Calculated properties

## Ta4N5 (I4/m), -3% biaxial strain in the (100) plane
r²SCAN results
density of electronic states g(E) within roughly 0.2 eV on either side of the Fermi level: 0.171 states/eV per atom
E_strained − E_unstrained: 50.16 meV per atom
average in-plane normal stress (+ tensile, − compressive): -24.49 GPa

## Mn3AsCl2Br (Pm)
GGA-PBEsol results
net magnetic moment μ: 2.06 μB per atom

## La8Sb3As2S3 (C2/m), uniaxial strain ε = -0.5% along [001]
GGA-PBEsol results
density of electronic states g(E) within roughly 0.4 eV on either side of the Fermi level: 0.381 states/eV per atom
E_strained − E_unstrained: 0.182 meV per atom
tension-positive uniaxial stress: -0.389 GPa

## Zr3PtS8 (P-3m1)
rev-vdW-DF2 results
harmonic average of the effective mass of holes over crystal directions: 0.969 m_e

## CoV (Pm-3m), -1% uniaxial strain along [110]
LAK results
net magnetic moment μ: 0.99 μB per atom

## Bi2Sn3Se6 (P-31m)
GGA-PBEsol results
E_f: -0.35 eV atom⁻¹

## B4NAsSb2 (Amm2)
vdW-DF2 results
density of electronic states g(E) within roughly 0.2 eV on either side of the Fermi level: 0.102 states/eV per atom

## HfAg3F7 (Cm), uniaxial ε_[100] = +2.4%, ε_⊥ = 0
GGA-PBEsol results
E_strained − E_unstrained: 1.628 meV per atom
tension-positive uniaxial stress: 1.987 GPa

## LiGe2 (R-3m)
PET-OMat-S (machine-learned potential) results
C44: 15.56 GPa
ν (Hill average): 0.178
v_L (polycrystal): 3.804 km/s
speed of sound (shear waves, polycrystal): 2.381 km/s
Debye temperature from elastic wave velocities: 287.9 K

## CdMn2O4 (cadmium manganite) (Imma)
PET-OMat-S (machine-learned potential) results
G_H: 38.28 GPa
E_VRH: 103.5 GPa
ν (Hill average): 0.352
v_L (polycrystal): 5.564 km/s
speed of sound (shear waves, polycrystal): 2.662 km/s
Debye temperature from elastic wave velocities: 383.3 K

## Pd3PtMg2 (Cmmm), biaxially strained by +1.5% in the (001) plane
GGA-PBEsol results
average volume per atom: 15.3 A^3/atom

## MnBr2 (C2/m)
HSE06+D3(BJ) results
harmonic average of the effective mass of holes over crystal directions: 0.916 m_e
largest atomic spin magnetic moment: 4.647 Bohr magnetons
measured: MnBr2 (CdI2 type, P-3m1): ordered moment 5 μB (for Mn)

## CuPbF4 (C2/m)
SevenNet-0 (machine-learned potential) results
bulk elastic modulus: 40 GPa

## SnInAu2 (R-3m)
MACE-MPA-0 (machine-learned potential) results
remark: doubtful: it relaxed to a cell whose proportions differ from the given one's by over 8%
Debye temperature from elastic wave velocities: 105.7 K

## C7H4BrNO (P2_1)
LDA results
remark: doubtful
harmonic average of the effective mass of holes over crystal directions: 9.089 m_e

## BiCu2Mg2Sb (P-4m2)
r2SCAN+SOC results
E_f: -0.22 eV atom⁻¹

## NiTa3W2 (Cm)
AM05 results
density of electronic states g(E) within roughly 0.2 eV on either side of the Fermi level: 0.822 states/eV per atom

## VGaMn3Se8 (R3m), biaxially strained by +1% in the (0001) plane
PBEsol+DMFT results
maximum dynamically screened moment of a d shell in the paramagnetic state: 2.531 Bohr magnetons
largest instantaneous d-shell magnetic moment: 2.931 Bohr magnetons

## C2H5F6N2Sb (P2_1/c)
rVV10 results
electron effective mass: 1.39 m_e

## SnHf2S5Te (P3m1), +4.5% (0001) biaxial strain, out-of-plane dimension fixed
r2SCAN+D3(BJ) results
remark: doubtful: the average over energy may be far from the value at the Fermi level itself, and can even change the other way
density of electronic states g(E) within roughly 0.2 eV on either side of the Fermi level: 0.057 states/eV per atom

## Pt2MnZr (Pmmm), biaxially strained by +0.5% in the (001) plane
GGA-PBEsol results
remark: not the ground state
average volume per atom: 15.5 A^3/atom

## Ti4HfN5 (I4/mmm), uniaxial strain ε = +2.25% along [110]
BEEF-vdW results
calculated electronic band gap: 0.00 eV

## Mo3TiN4 (P2/m), biaxially strained by +3% in the (001) plane
r²SCAN results
a: 5.081 Å
cell parameter along the b axis: 2.944 Å
unit-cell edge length c: 5.536 Å
crystallographic density D_x: 7.855 g/cm3
avg. NN distance r_NN: 2.174 Å
minimum first-shell coordination distance d_min of Ti: 2.157 Å

## HfFe4Al8 (I4/mmm), at 5 GPa
WC results
density of electronic states g(E) within roughly 0.4 eV on either side of the Fermi level: 0.529 states/eV per atom
spin polarisation of the electronic states near the Fermi level: -14.02 %
largest atomic spin magnetic moment: 1.219 Bohr magnetons